Computed values

crystal; symmetry; case; theory; mean nearest-neighbor separation [Å]; shortest bond length from Pd to its first coordination sphere [Å]; longest center-to-vertex distance in the Pd coordination polyhedron [Å]
MnFePd₆; Fm-3m; +3% biaxial strain in the (001) plane, other dimensions held; DFT (PBEsol); 2.760; 2.760; 2.800